First-principles data

Within LAK with a full core hole on r2SCAN geometries, an O atom (neighbours Ga at 1.92 Å (which has 4 O), Zn at 2.03 Å (4 O), Zn at 2.07 Å (3 O), In at 2.12 Å (5 O); 2.48 Å from the defect) at an O vacancy (charge 0; the missing O was bonded to 2 In and 1 Zn; nearest metals Zn at 1.7 Å, In at 1.9 Å, In at 2.4 Å, Zn at 2.9 Å and Zn at 3.1 Å) in amorphous InGaZnO4 quenched at 270 K/ps (broadening = 1 eV, energy calibrated to expt. ZnO peak) (remark: such values missed their lab check; a learned potential made the glass) is found to have an O K-edge absorption onset at a cross section of 0.25 Mb of 531.81 eV, an O K-edge XAS centroid (528–548 eV) of 538.13 eV and an O K-edge absorption peak energy (single peak) of 537.5 eV. An O atom (neighbours Zn at 2.00 Å (which has 4 O), Zn at 2.04 Å (4 O), In at 2.11 Å (5 O), In at 2.29 Å (5 O)) in amorphous InZnO_x (In/Zn = 1/1) (non-defective cell, melt-quench realization 4, spectrum broadened by 1 eV, photon energies calibrated using the experimental ZnO peak) was studied in r2SCAN with a full core hole (remark: such values missed their lab check; a learned potential made the glass), where its O K-edge absorption onset at a cross section of 0.25 Mb equals 531.59 eV, its O K-edge XAS centroid (528–548 eV) equals 538.38 eV, its position of the 1st of 3 absorption peaks at the O K edge equals 533.4 eV, its photon energy of O K-edge absorption peak 2 of 3 equals 538.3 eV and its O K-edge absorption peak energy (3rd of 3 peaks) equals 540.4 eV.